crystal & symmetry & system & theory & result \\
\hline
Na2Sr2(O2)3 & I213 & ion: Na, by: vacancy & the learned potential PET-MAD (on structures that it relaxed and DFT didn't) & Na vacancy migration barrier from a machine-learned potential 0.48 eV; activation energy for sodium migration in all three dimensions by the vacancy mechanism, from a machine-learned interatomic potential 0.48 eV \\
tetragonal Na3SbS4 & - & ion: Na, by: vacancy, directions: 1 & a learned potential (on structures that it relaxed and DFT didn't) & Na vacancy migration barrier from a machine-learned potential 0.06 eV \\
Na2CdSe2 & Pbcn & ion: Na, by: vacancy, directions: 1 & a learned potential (on structures that it relaxed and DFT didn't) & Na vacancy migration barrier from a machine-learned potential 0.03 eV \\
Na3Zr2Sn2N5 & P3m1 & ion: Na, by: vacancy & the learned potential PET-MAD (on structures that it relaxed and DFT didn't) & Na vacancy migration barrier from a machine-learned potential 0.15 eV \\
NaCoFeO3 & Cc & ion: Na, by: vacancy & the learned potential PET-OMat (on structures that it relaxed and DFT didn't) & Na vacancy migration barrier from a machine-learned potential 0.51 eV; activation energy for sodium migration in all three dimensions by the vacancy mechanism, from a machine-learned interatomic potential 3.11 eV \\
NaVWO6 & P3 & ion: Na, by: vacancy & the learned potential PET-MAD (on structures that it relaxed and DFT didn't) & Na vacancy migration barrier from a machine-learned potential 1.31 eV; activation energy for sodium migration in all three dimensions by the vacancy mechanism, from a machine-learned interatomic potential 1.52 eV \\
NaZnPO4 & Cmcm & ion: Na, by: vacancy, directions: 1 & a learned potential (on structures that it relaxed and DFT didn't) & Na vacancy migration barrier from a machine-learned potential 0.25 eV \\